Simulation summary

gas-phase protolysis Ni(EtCp)2 + HCl → Ni(EtCp)Cl + EtCpH, EtCpH: 1-ethylcyclopentadiene | ωB97X-D3(BJ) | Ni-Cl distance (new bond in the first product): 2.11 Å | Ni-Cl Mayer bond order (new bond in the first product): 0.99 | Hirshfeld charge on the Ni in the first product: 0.25 e | H-C distance (new bond in the second product): 1.11 Å | H-C Mayer bond order (new bond in the second product): 0.92
Cu (copper) in Fm-3m, substitutional Ni-Cl pair (both on Cu sites), 108-atom host supercell | r2SCAN meta-GGA | Ni-Cl distance (in the most stable configuration found): 2.24 Å